Computed values

Task: estimate the PBEsol on HSE06 geometries result for a scandium–zirconium defect pair (Sc(Al)–Zr(Al)) in wurtzite AlN (charge -1, spin 1, about Cs symmetry, nucleus: Al with 4 N at 1.83 to 1.90 Å, 3.24 Å from the atom with the most spin, mean of 2 alike) (remark: the isotropic part lacks core polarization).
Answer: ²⁷Al isotropic hyperfine coupling constant 12.0 MHz and ²⁷Al dipolar hyperfine coupling b (A_∥ = a_iso + 2b) 0.69 MHz